Formula & Space group & Theory & Electronic density of states near the Fermi level (within about 0.4 eV) [states/eV per atom] \\
\hline
CoNiSi4 & No. 166 & GGA-PBEsol & 0.203 \\